First-principles data

Crystal	System	Functional	Remark	Result
bare Ru(0001) surface	triisobutylaluminium adsorbed on a full inhibitor layer of butanethiol (bound by BuSH → C4H9S* + ½ H2; 5.7 per nm²), 1.57 nm² cell	r2SCAN+rVV10	not checked against measurements	adsorption energy of the intact molecule, negative when bound -0.70 eV
bare W(110) surface	reaction [C4H9S]* + HfCpCl3 → Cl* + [C4H9S]Hf(C5H5)Cl2 (HfCpCl3 = trichloro(cyclopentadienyl)hafnium) at a full inhibitor layer of butanethiol (bound by BuSH → C4H9S* + ½ H2; 6.1 per nm²), 1.48 nm² cell	rev-vdW-DF2//r2SCAN+rVV10	not checked against measurements; an inhibitor lifts off the surface, over an unknown barrier; includes a rearrangement of the surface; the top may be a constrained point on the way into the layer	ΔE‡ relative to the separated reactants 2.47 eV
non-crystalline SiO$_2$ with 4.1 surface OH groups per square nanometer	reaction C6H15Si* + H2O → C6H16OSi + H* at a full inhibitor layer of butyl(dimethylamino)dimethylsilane (bound by SiMe2(nBu)(NMe2) + H* → SiC6H15* + C2H7N; 2.1 per nm²), 1.45 nm² cell	r2SCAN+rVV10	one patch of a glass that a learned potential made; the slab has a lower form	length of the new H-O bond in the product 0.96 Å
amorphous Al2O3 with 7.2 OH per nm², carrying the product of Ru(chd)(CO)3 → Ru(chd)(CO)2* + CO	reaction Ru(chd)(CO)2* + H2 → Ru(chd)(CO)2(H2) (which leaves the surface), 1.11 nm² cell	optB88-vdW//r2SCAN+rVV10	not checked against measurements; one patch of a glass that a learned potential made; the slab has a lower form	final-state energy with products adsorbed, relative to reactants at infinite separation 0.11 eV; ΔE, separated reactants → separated products 1.05 eV; energy cost of desorbing the volatile by-product 0.95 eV
non-crystalline HfO$_2$ with 6.7 surface OH groups per square nanometer	reaction O-H* + HfCp(NMe2)3 → O-Hf(C5H5)(NMe2)2* + HNMe2 (HfCp(NMe2)3 = (cyclopentadienyl)tris(dimethylamido)hafnium) at a full inhibitor layer of trimethoxy(phenyl)silane (bound by SiPh(OMe)3 + H* → SiC8H11O2* + CH4O; 2.5 per nm²), less one molecule per cell,, 1.19 nm² cell, gas at 10 Pa	transition-state theory on rev-vdW-DF2//r2SCAN+rVV10	not checked against measurements; a surface atom is drawn up, over an unknown barrier; an unconfirmed saddle; one patch of a glass that a learned potential made; the reference layer relaxed to a lower form; the top may be a constrained point on the way into the layer; with estimated vibrations	Arrhenius E$_a$ of the reaction from the adsorbed state at 250 °C 1.40 eV; common logarithm of the forward reaction rate coefficient (per second, from the adsorbed state) at 250 °C -2.8; log k$_b$ (base 10, backward reaction, s⁻¹) at 250 °C 8.6; log10 of the probability of reaction per gas-surface collision at 250 °C -13.9
clean TiN(100)	reaction [C6H6N]* + Ru(chd)(CO)3 → [C6H6N]Ru(chd)(CO)2* + CO (Ru(chd)(CO)3 = tricarbonyl(1,3-cyclohexadiene)ruthenium) at a full inhibitor layer of aniline (bound by aniline → C6H6N* + ½ H2; 4.5 per nm²), 1.78 nm² cell, gas at 10 Pa	transition-state theory on rev-vdW-DF2//r2SCAN+rVV10	not checked against measurements; from a constrained structure, not a true saddle; the final products' energy is unknown; with estimated vibrations	log10 of net reaction events per site per second at 150 °C, disregarding competing reactions -58.2; log10 of net reaction events per site per second at 250 °C, disregarding competing reactions -47.7; log10 of net reaction events per site per second at 350 °C, disregarding competing reactions -40.4
bare Cu(110)	reaction Ru(tmm)(CO)3 → Ru(tmm)(CO)2* + CO* (Ru(tmm)(CO)3 = tricarbonyl(trimethylenemethane)ruthenium), 1.08 nm² cell	RPBE//r2SCAN+rVV10	r2SCAN+rVV10 missed its lab check on barriers; a higher saddle may lie on the way; the adsorbed molecule has a nearly broken bond	surface reaction barrier starting from the adsorbed state 0.88 eV
β-Si3N4(0001) with 6.0 OH and 6.0 NH per nm², carrying the product of O-H* + RuCp2 → O-Ru(C5H5)* + CpH	reaction Ru(C5H5)* + H2 → RuH(C5H5)* + H* (with that H on an atom that held the fragment), 1.50 nm² cell, gas at 10 Pa	transition-state theory on ωB97M-V//r2SCAN+rVV10	not checked against measurements; a higher saddle may lie on the way; an unconfirmed saddle; from a constrained structure, not a true saddle; the product can fall back, so it assumes a further step that takes 1 s; the slab has a lower form	log10 of net reaction events per site per second at 150 °C, disregarding competing reactions -9.5; log10 of net reaction events per site per second at 250 °C, disregarding competing reactions -9.8; log10 of net reaction events per site per second at 350 °C, disregarding competing reactions -10.0; log10 of net reaction events per site per second at 450 °C, disregarding competing reactions -10.2
Si0.5Ge0.5(100)-(2×1), with one H on each dimer atom	reaction Si-H* + Ru(dmbd)(CO)3 → Si-Ru(CO)3(dmbd·H)* (Ru(dmbd)(CO)3 = tricarbonyl(2,3-dimethylbutadiene)ruthenium), 1.22 nm² cell	HSE06-D3(BJ)//r2SCAN+rVV10	not checked against measurements; one random arrangement of the alloy	final-state energy with products adsorbed, relative to reactants at infinite separation -0.59 eV
bare Mo(110)	reaction AlCl3 → AlCl2* + Cl* at a full inhibitor layer of (dimethylamino)trimethylsilane (bound by SiMe3(NMe2) → SiC5H14N* + ½ H2; 2.0 per nm²), 1.54 nm² cell, gas at 10 Pa	transition-state theory on rev-vdW-DF2//r2SCAN+rVV10	not checked against measurements; a higher saddle may lie on the way; other bonds change too; the inhibitors move aside, over an unknown barrier; with estimated vibrations	log10 of net reaction events per site per second at 150 °C, disregarding competing reactions 4.3; log10 of net reaction events per site per second at 250 °C, disregarding competing reactions 4.3; log10 of net reaction events per site per second at 350 °C, disregarding competing reactions 4.3